Computed values

| crystal | space group | case | theory | remark | result |
|---|---|---|---|---|---|
| orthorhombic Sc₂GaN₃ | #71 | (010)-oriented surface, 6.7 Å slab | r2SCAN | doubtful: it includes the strain energy of another functional's geometry | γ_surf 1.13 J/m2 |
| monoclinic NaAgLi₂H₈N₄ | #5 | - | revPBE | doubtful: it includes the strain energy of another functional's geometry | E_mix (ref. NaLiH₄N₂ and AgLiH₄N₂, both Fdd2) 18.85 meV/atom |
| trigonal In₂GaSbAs₂ | #156 | Zn replacing Ga (Zn_Ga), 1-in-4 replacement | PBE+D3(BJ) | doubtful: it includes the strain energy of another functional's geometry | energy of substitution 0.59 eV |
| hcp Sc | P63/mmc | (10-10) surface, 14.4 Å film | PBE | - | electronic density of states near the Fermi level (within about 0.2 eV) 1.990 states/eV per atom |
| hexagonal sodium phosphide | - | (0001)-oriented surface, 4.4 Å slab | PBE+D3(BJ) | - | calculated Eg (direct) 0.449 eV |
| ordered WS₁.₅Se₀.₅ | - | two-dimensional (2D) nanosheet | HSE06@PBE | doubtful | electron affinity 3.10 eV |
| orthorhombic Fe₃Ir₄In | #47 | - | SevenNet-l3i5 (machine-learned potential) | doubtful: it relaxed to a cell whose proportions differ from the given one's by over 8% | average volume per atom 14.3 Å3/atom |
| Bi₂InSbTe₆ | - | neutral vacancy on the Te sublattice (V_Te) (site 5 of 6) in a sheet, 20 atoms per supercell | LDA | doubtful | ionization potential 4.90 eV |
| rhombohedral ScAlO₃ (scandium aluminate) | #155 | - | PBE | doubtful | directionally averaged hole effective mass (harmonic mean) 1.826 m₀ |
| trigonal Sc₂InN₃ | #164 | (10-10)-oriented surface, 8.4 Å slab | HSE06 | - | calculated E_gap 0.76 eV |
| tetragonal WRuN | #129 | - | r2SCAN | - | electronic density of states near the Fermi level (within about 0.2 eV) 0.684 states/eV per atom |
| cubic CuIn₅O₈ | #216 | neutral vacancy on the In sublattice (V_In) (6-fold site), pure-element reservoirs, 28-atom supercell | PBE | doubtful | energy of formation 4.79 eV |